Calculated properties

crystal  case  method  remark  result
amorphous SiO2 with 4.1 OH/nm²  MoCl5 adsorbed on a full inhibitor layer of octylphosphonic acid (bound by OctPO3H2 + OH* → PC8H18O3* + H2O; 4.1 per nm²), lateral cell area: 1.45 nm²  transition-state theory on r2SCAN+rVV10  not checked against measurements; one patch of a glass that a learned potential made; the slab has a lower form; with estimated vibrations  log10 of the first-order rate constant for molecular desorption in s⁻¹ at 250 °C 12.5
TiN (100), bare  tricarbonyl(cycloheptatriene)molybdenum adsorbed on a full inhibitor layer of aniline (bound by aniline → C6H6N* + ½ H2; 4.5 per nm²), lateral cell area: 1.78 nm²  transition-state theory on optB88-vdW//r2SCAN+rVV10  not checked against measurements; with estimated vibrations  log10 of the first-order rate constant for molecular desorption in s⁻¹ at 150 °C 11.7; log10 of the first-order rate constant for molecular desorption in s⁻¹ at 250 °C 12.9
bare (110) face of tungsten  pentakis(dimethylamido)tantalum adsorbed on a full inhibitor layer of butanethiol (bound by BuSH → C4H9S* + ½ H2; 6.1 per nm²), lateral cell area: 1.48 nm²  transition-state theory on optB88-vdW//r2SCAN+rVV10  not checked against measurements; with estimated vibrations  log10 of the first-order rate constant for molecular desorption in s⁻¹ at 150 °C 12.1
H-passivated Ge(100)-2×1 with each dimer atom bonded to one H  Mo(CO)6 adsorbed, lateral cell area: 1.28 nm²  transition-state theory on r2SCAN+rVV10  not checked against measurements  log10 of the first-order rate constant for molecular desorption in s⁻¹ at 150 °C 12.6
wurtzite CoO(0001) with 5.7 bridging OH per nm² (a model of cobalt's native oxide), carrying the product of O-H* + Mo(NtBu)2(NMe2)2 → O-Mo(NtBu)2(NMe2)* + HNMe2  H2 adsorbed, 1.40 nm² cell  transition-state theory on HSE06-D3(BJ)//r2SCAN+rVV10  not checked against measurements; the reference surface relaxed to a lower form  log10 of the first-order rate constant for molecular desorption in s⁻¹ at 150 °C 12.4; log10 of the first-order rate constant for molecular desorption in s⁻¹ at 250 °C 12.4; log10 of the first-order rate constant for molecular desorption in s⁻¹ at 350 °C 12.3; log10 of the first-order rate constant for molecular desorption in s⁻¹ at 450 °C 12.3
bare Cu(111)  trichloro(cyclopentadienyl)hafnium adsorbed on a full inhibitor layer of acetic acid (bound by AcOH → C2H3O2* + ½ H2; 6.7 per nm²), less one molecule per cell,, 1.48 nm² cell  transition-state theory on optB88-vdW//r2SCAN+rVV10  not checked against measurements; the adsorbed precursor has a lower state, perhaps behind a barrier; with estimated vibrations  log10 of the first-order rate constant for molecular desorption in s⁻¹ at 150 °C 11.6; log10 of the first-order rate constant for molecular desorption in s⁻¹ at 250 °C 12.8
Si(110), with one H on each top Si atom  tricarbonyl(2,3-dimethylbutadiene)ruthenium adsorbed, 1.25 nm² cell  transition-state theory on optB88-vdW//r2SCAN+rVV10  not checked against measurements  log10 of the first-order rate constant for molecular desorption in s⁻¹ at 150 °C 11.5; log10 of the first-order rate constant for molecular desorption in s⁻¹ at 250 °C 12.7
amorphous MoO3 with 4.1 OH per nm² (a model of molybdenum's native oxide), carrying the product of MoOCl4 → MoOCl3* + Cl*  H2 adsorbed, lateral cell area: 1.46 nm²  transition-state theory on ωB97M-V//r2SCAN+rVV10  not checked against measurements; one patch of a glass that a learned potential made; the precursor's own reaction is doubtful  log10 of the first-order rate constant for molecular desorption in s⁻¹ at 150 °C 12.0; log10 of the first-order rate constant for molecular desorption in s⁻¹ at 250 °C 11.9; log10 of the first-order rate constant for molecular desorption in s⁻¹ at 350 °C 11.7; log10 of the first-order rate constant for molecular desorption in s⁻¹ at 450 °C 11.7
bare CoSi2(111), ending in a Si-Co-Si trilayer  tricarbonyl(trimethylenemethane)ruthenium adsorbed on a full inhibitor layer of (dimethylamino)trimethylsilane (bound by SiMe3(NMe2) → SiC5H14N* + H*; 2.7 per nm²), 1.10 nm² cell  transition-state theory on optB88-vdW//r2SCAN+rVV10  not checked against measurements; with estimated vibrations  log10 of the first-order rate constant for molecular desorption in s⁻¹ at 150 °C 11.0; log10 of the first-order rate constant for molecular desorption in s⁻¹ at 250 °C 12.2; log10 of the first-order rate constant for molecular desorption in s⁻¹ at 350 °C 13.1
m-HfO2(-111) with surface hydroxyls present as bridging OH (2.3 nm⁻²) and terminal OH (2.3 nm⁻²)  tetrakis(dimethylamido)hafnium adsorbed on a full inhibitor layer of (dimethylamino)trimethylsilane (bound by SiMe3(NMe2) + H* → SiC3H9* + C2H7N; 3.1 per nm²), less one molecule per cell,, lateral cell area: 1.31 nm²  transition-state theory on r2SCAN+rVV10  not checked against measurements; the reference layer relaxed to a lower form; with estimated vibrations  log10 of the first-order rate constant for molecular desorption in s⁻¹ at 150 °C 11.7
NH2/NH-terminated amorphous Si3N4 (4.3 NH2/nm², 4.3 NH/nm²)  (cyclopentadienyl)tris(dimethylamido)hafnium adsorbed on a full inhibitor layer of octylphosphonic acid (bound by OctPO3H2 + NH2* → PC8H18O3* + NH3; 4.3 per nm²), lateral cell area: 1.16 nm²  transition-state theory on ωB97M-V//r2SCAN+rVV10  not checked against measurements; one patch of a glass that a learned potential made; the slab has a lower form; with estimated vibrations  log10 of the first-order rate constant for molecular desorption in s⁻¹ at 150 °C 11.9
bare (0001) face of ruthenium  (tert-butylimido)tris(dimethylamido)tantalum adsorbed on a full inhibitor layer of butanethiol (bound by BuSH → C4H9S* + ½ H2; 5.7 per nm²), lateral cell area: 1.57 nm²  transition-state theory on r2SCAN+rVV10  not checked against measurements; with estimated vibrations  log10 of the first-order rate constant for molecular desorption in s⁻¹ at 150 °C 12.1
bare TaN(100) (cubic, distorted)  tetrakis(dimethylamido)hafnium adsorbed on a full inhibitor layer of aniline (bound by aniline → C6H6N* + ½ H2; 3.9 per nm²), lateral cell area: 1.54 nm²  transition-state theory on rev-vdW-DF2//r2SCAN+rVV10  not checked against measurements; its electronic state is in doubt; the ideal slab's distortion is peculiar to this cell; with estimated vibrations  log10 of the first-order rate constant for molecular desorption in s⁻¹ at 150 °C 12.6
bare (110) face of molybdenum  tricarbonyl(trimethylenemethane)ruthenium adsorbed on a full inhibitor layer of acetylacetone (enol) (bound by Hacac → C5H7O2* + ½ H2; 3.3 per nm²), less one molecule per cell,, lateral cell area: 1.54 nm²  transition-state theory on r2SCAN+rVV10  not checked against measurements; it binds more strongly between the inhibitors; rates may be too high at low temperature; with estimated vibrations  log10 of the first-order rate constant for molecular desorption in s⁻¹ at 150 °C 10.7; log10 of the first-order rate constant for molecular desorption in s⁻¹ at 250 °C 12.5
bare (111) face of rhodium  MoO2Cl2 adsorbed on a full inhibitor layer of butanethiol (bound by BuSH → C4H9S* + ½ H2; 7.0 per nm²), lateral cell area: 0.99 nm²  transition-state theory on optB88-vdW//r2SCAN+rVV10  not checked against measurements; its electronic state is in doubt; r2SCAN+rVV10's magnetism here may be an artefact; with estimated vibrations  log10 of the first-order rate constant for molecular desorption in s⁻¹ at 250 °C 12.2
amorphous Al2O3 with 7.2 OH per nm²  H2 adsorbed on a full inhibitor layer of butyltrihydroxysilane (bound by Si(nBu)(OH)3 + OH* → SiC4H11O3* + H2O; 3.6 per nm²), 1.11 nm² cell  transition-state theory on rev-vdW-DF2//r2SCAN+rVV10  r2SCAN+rVV10 missed its lab check on layers' densities and losses; one patch of a glass that a learned potential made; the slab has a lower form  log10 of the first-order rate constant for molecular desorption in s⁻¹ at 250 °C 12.9; log10 of the first-order rate constant for molecular desorption in s⁻¹ at 350 °C 12.8; log10 of the first-order rate constant for molecular desorption in s⁻¹ at 450 °C 12.6